At the DFT (r2SCAN) level, Pt$_2$Rh$_2$Ru (space group Immm) shows a nearest neighbours (Rh–Rh) of 2.60 Å, a nearest neighbours (Ru–Rh) of 2.69 Å and a nearest neighbours (Ru–Pt) of 2.70 Å.
At the r²SCAN+rVV10 level, CsCu$_2$Sc$_3$Te$_6$ (space group C2/m) shows a nearest neighbours (Cu–Te) of 2.58 Å, a nearest neighbours (Cu–Sc) of 2.81 Å, a nearest neighbours (Sc–Te) of 2.89 Å and a nearest neighbours (Cs–Te) of 3.90 Å.